Simulation summary

single bismuth atom on the (110) face of rhodium
functional: transition-state theory on PBEsol
remark: the same calculation in r2SCAN+rVV10 missed its lab check on barriers
surface-diffusion hop rate per path, second-lowest-barrier direction, 25 °C: 1.2e-12 s⁻¹
surface-diffusion hop rate per path, second-lowest-barrier direction, 100 °C: 8e-08 s⁻¹
surface-diffusion hop rate per path, second-lowest-barrier direction, 250 °C: 0.026 s⁻¹
surface-diffusion hop rate per path, second-lowest-barrier direction, 400 °C: 30 s⁻¹

single Al adatom on Si(100)-(2×1), with one OH and one H on each dimer, and every OH on the same side of the row
functional: transition-state theory on PBEsol with r²SCAN+rVV10's prefactor
remark: the same calculation in r2SCAN+rVV10 missed its lab check on barriers; the adatom is only metastable, as it can react with the surface; the search for paths was incomplete
surface-diffusion hop rate per path, second-lowest-barrier direction, 25 °C: 0.14 s⁻¹
surface-diffusion hop rate per path, second-lowest-barrier direction, 100 °C: 84 s⁻¹
surface-diffusion hop rate per path, second-lowest-barrier direction, 250 °C: 130000 s⁻¹
surface-diffusion hop rate per path, second-lowest-barrier direction, 400 °C: 7.6e+06 s⁻¹

adsorbed Pd monomer on the clean (001) surface of beta-Mo2N
functional: transition-state theory on RPBE with rev-vdW-DF2's prefactor
remark: the same calculation in r2SCAN+rVV10 missed its lab check on barriers
surface-diffusion hop rate per path, second-lowest-barrier direction, 25 °C: 1.4e-09 s⁻¹
surface-diffusion hop rate per path, second-lowest-barrier direction, 100 °C: 2.7e-05 s⁻¹
surface-diffusion hop rate per path, second-lowest-barrier direction, 250 °C: 2.0 s⁻¹
surface-diffusion hop rate per path, second-lowest-barrier direction, 400 °C: 1000 s⁻¹

single Mn adatom on 1.5% biaxially tensile-strained Cu(110)
functional: transition-state theory on r²SCAN+rVV10
remark: not checked against measurements
surface-diffusion hop rate per path, second-lowest-barrier direction, 25 °C: 1.4e-06 s⁻¹
surface-diffusion hop rate per path, second-lowest-barrier direction, 100 °C: 0.0071 s⁻¹
surface-diffusion hop rate per path, second-lowest-barrier direction, 250 °C: 110 s⁻¹
surface-diffusion hop rate per path, second-lowest-barrier direction, 400 °C: 25000 s⁻¹

isolated In atom adsorbed on the bare (10-10) facet of wurtzite ZnO
functional: transition-state theory on rev-vdW-DF2 with r²SCAN+rVV10's prefactor
remark: the same calculation in r2SCAN+rVV10 missed its lab check on barriers
surface-diffusion hop rate per path, second-lowest-barrier direction, 25 °C: 1.6e-07 s⁻¹
surface-diffusion hop rate per path, second-lowest-barrier direction, 100 °C: 0.0011 s⁻¹
surface-diffusion hop rate per path, second-lowest-barrier direction, 250 °C: 27 s⁻¹
surface-diffusion hop rate per path, second-lowest-barrier direction, 400 °C: 7400 s⁻¹

a single In adatom on bare GaN(10-10)
functional: transition-state theory on HSE06//r²SCAN+rVV10
remark: the same calculation in r2SCAN+rVV10 missed its lab check on barriers; the prefactor is assumed, and may be tenfold off
surface-diffusion hop rate per path, second-lowest-barrier direction, 25 °C: 0.035 s⁻¹
surface-diffusion hop rate per path, second-lowest-barrier direction, 100 °C: 32 s⁻¹
surface-diffusion hop rate per path, second-lowest-barrier direction, 250 °C: 82000 s⁻¹
surface-diffusion hop rate per path, second-lowest-barrier direction, 400 °C: 6.8e+06 s⁻¹

single germanium atom on the (211) face of molybdenum
functional: transition-state theory on RPBE with r²SCAN+rVV10's prefactor
remark: the same calculation in r2SCAN+rVV10 missed its lab check on barriers
surface-diffusion hop rate per path, second-lowest-barrier direction, 25 °C: 3.5e-13 s⁻¹
surface-diffusion hop rate per path, second-lowest-barrier direction, 100 °C: 3.5e-08 s⁻¹
surface-diffusion hop rate per path, second-lowest-barrier direction, 250 °C: 0.018 s⁻¹
surface-diffusion hop rate per path, second-lowest-barrier direction, 400 °C: 26 s⁻¹

one adsorbed Ti atom on the bare (110) surface of InP
functional: transition-state theory on HSE06//r²SCAN+rVV10 with r²SCAN+rVV10's prefactor
remark: the same calculation in r2SCAN+rVV10 missed its lab check on barriers; the adatom is metastable, as it's lower once it enters or rearranges the surface; it lies within the top layers, so is no ordinary adatom; assumes that the spin changes freely along the path
surface-diffusion hop rate per path, second-lowest-barrier direction, 25 °C: 2.1e-10 s⁻¹
surface-diffusion hop rate per path, second-lowest-barrier direction, 100 °C: 7.9e-06 s⁻¹
surface-diffusion hop rate per path, second-lowest-barrier direction, 250 °C: 1.3 s⁻¹
surface-diffusion hop rate per path, second-lowest-barrier direction, 400 °C: 1100 s⁻¹

a single V adatom on W(100)
functional: transition-state theory on RPBE with r²SCAN+rVV10's prefactor
remark: the same calculation in r2SCAN+rVV10 missed its lab check on barriers
surface-diffusion hop rate per path, second-lowest-barrier direction, 25 °C: 2.2e-17 s⁻¹
surface-diffusion hop rate per path, second-lowest-barrier direction, 100 °C: 2.1e-11 s⁻¹
surface-diffusion hop rate per path, second-lowest-barrier direction, 250 °C: 0.00013 s⁻¹
surface-diffusion hop rate per path, second-lowest-barrier direction, 400 °C: 0.81 s⁻¹

single titanium atom on the (110) face of aluminum
functional: transition-state theory on r²SCAN+rVV10
remark: this method missed its lab check on barriers; the adatom is metastable, as it's lower once it enters or rearranges the surface
surface-diffusion hop rate per path, second-lowest-barrier direction, 25 °C: 8.3e-18 s⁻¹
surface-diffusion hop rate per path, second-lowest-barrier direction, 100 °C: 8.6e-12 s⁻¹
surface-diffusion hop rate per path, second-lowest-barrier direction, 250 °C: 6.2e-05 s⁻¹
surface-diffusion hop rate per path, second-lowest-barrier direction, 400 °C: 0.39 s⁻¹